Simulation summary

r²SCAN predicts that tetragonal TiTaPdAu [No. 99] has an optical reflectivity R at 450 nm of 50 %, an optical reflectivity R at 550 nm of 60 %, an optical reflectivity R at 633 nm of 59 % and an optical reflectivity R at 650 nm of 58 %. r²SCAN gives tetragonal NiPd2Pt [No. 123] an optical reflectivity R at 450 nm of 66 %, an optical reflectivity R at 550 nm of 74 %, an optical reflectivity R at 633 nm of 74 % and an optical reflectivity R at 650 nm of 75 %. r²SCAN predicts that LaNi2Ga [Pmma] has an optical reflectivity R at 450 nm of 51 %, an optical reflectivity R at 550 nm of 53 %, an optical reflectivity R at 633 nm of 54 % and an optical reflectivity R at 650 nm of 55 %. r²SCAN gives NiSi [C2/m] an optical reflectivity R at 450 nm of 45 %, an optical reflectivity R at 550 nm of 47 %, an optical reflectivity R at 633 nm of 48 % and an optical reflectivity R at 650 nm of 48 %. r²SCAN predicts that Ca5In3 [P-62m] has an optical reflectivity R at 450 nm of 44 %, an optical reflectivity R at 550 nm of 49 %, an optical reflectivity R at 633 nm of 60 % and an optical reflectivity R at 650 nm of 60 %. r²SCAN predicts that orthorhombic La2RhPtZn4 [No. 38] has an optical reflectivity R at 450 nm of 53 %, an optical reflectivity R at 550 nm of 52 %, an optical reflectivity R at 633 nm of 49 % and an optical reflectivity R at 650 nm of 49 %. r²SCAN gives hexagonal Pd6AlSb2 [No. 189] an optical reflectivity R at 450 nm of 53 %, an optical reflectivity R at 550 nm of 61 %, an optical reflectivity R at 633 nm of 59 % and an optical reflectivity R at 650 nm of 58 %. r²SCAN gives orthorhombic Nb6GaSn [No. 38] an optical reflectivity R at 450 nm of 51 %, an optical reflectivity R at 550 nm of 55 %, an optical reflectivity R at 633 nm of 58 % and an optical reflectivity R at 650 nm of 59 %. r²SCAN+rVV10 predicts that tetragonal PtTe [No. 131] has an optical reflectivity R at 450 nm of 50 %, an optical reflectivity R at 550 nm of 50 %, an optical reflectivity R at 633 nm of 46 % and an optical reflectivity R at 650 nm of 45 %. r²SCAN predicts that Ca2PdCu [P21/m] has an optical reflectivity R at 450 nm of 46 %, an optical reflectivity R at 550 nm of 57 %, an optical reflectivity R at 633 nm of 63 % and an optical reflectivity R at 650 nm of 62 %. r²SCAN gives tetragonal HfZr2NbO [No. 123] an optical reflectivity R at 450 nm of 53 %, an optical reflectivity R at 550 nm of 58 %, an optical reflectivity R at 633 nm of 60 % and an optical reflectivity R at 650 nm of 60 %. r²SCAN gives rhombohedral La2Zn15Ga2 [No. 166] an optical reflectivity R at 450 nm of 71 %, an optical reflectivity R at 550 nm of 69 %, an optical reflectivity R at 633 nm of 67 % and an optical reflectivity R at 650 nm of 66 %. r²SCAN predicts that rhombohedral Mo3C2 [No. 167] has an optical reflectivity R at 450 nm of 55 %, an optical reflectivity R at 550 nm of 59 %, an optical reflectivity R at 633 nm of 60 % and an optical reflectivity R at 650 nm of 60 %. r²SCAN predicts that SrAuAl [P63/mmc] has an optical reflectivity R at 450 nm of 61 %, an optical reflectivity R at 550 nm of 60 %, an optical reflectivity R at 633 nm of 64 % and an optical reflectivity R at 650 nm of 66 %. r²SCAN gives cubic FeRuIrGe [No. 216] an optical reflectivity R at 450 nm of 56 %, an optical reflectivity R at 550 nm of 54 %, an optical reflectivity R at 633 nm of 54 % and an optical reflectivity R at 650 nm of 54 %. r²SCAN predicts that tetragonal Cu4Zn [No. 87] has an optical reflectivity R at 450 nm of 54 %, an optical reflectivity R at 550 nm of 71 %, an optical reflectivity R at 633 nm of 92 % and an optical reflectivity R at 650 nm of 94 %. r²SCAN+rVV10 predicts that rhombohedral Zr5As2Te4 [No. 166] has an optical reflectivity R at 450 nm of 45 %, an optical reflectivity R at 550 nm of 46 %, an optical reflectivity R at 633 nm of 51 % and an optical reflectivity R at 650 nm of 51 %. r²SCAN predicts that tetragonal V5WRu2 [No. 139] has an optical reflectivity R at 450 nm of 59 %, an optical reflectivity R at 550 nm of 59 %, an optical reflectivity R at 633 nm of 56 % and an optical reflectivity R at 650 nm of 56 %. r²SCAN predicts that Au5ZnBi [P4/mmm] has an optical reflectivity R at 450 nm of 66 %, an optical reflectivity R at 550 nm of 70 %, an optical reflectivity R at 633 nm of 77 % and an optical reflectivity R at 650 nm of 78 %. r²SCAN predicts that Ti2Ru5SiB2 [P4/mbm] has an optical reflectivity R at 450 nm of 52 %, an optical reflectivity R at 550 nm of 53 %, an optical reflectivity R at 633 nm of 55 % and an optical reflectivity R at 650 nm of 55 %. r²SCAN+rVV10 gives tetragonal BaAu2Sb2 [No. 129] an optical reflectivity R at 450 nm of 47 %, an optical reflectivity R at 550 nm of 49 %, an optical reflectivity R at 633 nm of 48 % and an optical reflectivity R at 650 nm of 48 %. r²SCAN+rVV10 gives rhombohedral Au2Bi2Sb [No. 166] an optical reflectivity R at 450 nm of 87 %, an optical reflectivity R at 550 nm of 87 %, an optical reflectivity R at 633 nm of 86 % and an optical reflectivity R at 650 nm of 86 %. r²SCAN predicts that cubic VCrRuSi [No. 216] has an optical reflectivity R at 450 nm of 60 %, an optical reflectivity R at 550 nm of 58 %, an optical reflectivity R at 633 nm of 51 % and an optical reflectivity R at 650 nm of 51 %. r²SCAN predicts that rhombohedral Y8BSe4S3 [No. 166] has an optical reflectivity R at 450 nm of 16 %, an optical reflectivity R at 550 nm of 31 %, an optical reflectivity R at 633 nm of 46 % and an optical reflectivity R at 650 nm of 47 %. r²SCAN predicts that orthorhombic SrAuInGa2 [No. 44] has an optical reflectivity R at 450 nm of 54 %, an optical reflectivity R at 550 nm of 59 %, an optical reflectivity R at 633 nm of 60 % and an optical reflectivity R at 650 nm of 60 %. r²SCAN+rVV10 predicts that monoclinic ordered PtTe1.5S0.5 [No. 12] has an optical reflectivity R at 450 nm of 48 %, an optical reflectivity R at 550 nm of 49 %, an optical reflectivity R at 633 nm of 48 % and an optical reflectivity R at 650 nm of 48 %. r²SCAN predicts that orthorhombic Zr4GeP2 [No. 63] has an optical reflectivity R at 450 nm of 44 %, an optical reflectivity R at 550 nm of 43 %, an optical reflectivity R at 633 nm of 49 % and an optical reflectivity R at 650 nm of 50 %. r²SCAN gives Zr4RhPd3 [Pm] an optical reflectivity R at 450 nm of 43 %, an optical reflectivity R at 550 nm of 52 %, an optical reflectivity R at 633 nm of 54 % and an optical reflectivity R at 650 nm of 55 %. r²SCAN predicts that tetragonal BaAl3Si [No. 107] has an optical reflectivity R at 450 nm of 61 %, an optical reflectivity R at 550 nm of 57 %, an optical reflectivity R at 633 nm of 57 % and an optical reflectivity R at 650 nm of 57 %. r²SCAN gives orthorhombic Sr2Au3As [No. 69] an optical reflectivity R at 450 nm of 43 %, an optical reflectivity R at 550 nm of 49 %, an optical reflectivity R at 633 nm of 52 % and an optical reflectivity R at 650 nm of 53 %. r²SCAN gives tetragonal Sr2Rh6P5 [No. 139] an optical reflectivity R at 450 nm of 43 %, an optical reflectivity R at 550 nm of 47 %, an optical reflectivity R at 633 nm of 47 % and an optical reflectivity R at 650 nm of 48 %. r²SCAN predicts that monoclinic LaAg3In2 [No. 12] has an optical reflectivity R at 450 nm of 58 %, an optical reflectivity R at 550 nm of 62 %, an optical reflectivity R at 633 nm of 64 % and an optical reflectivity R at 650 nm of 64 %.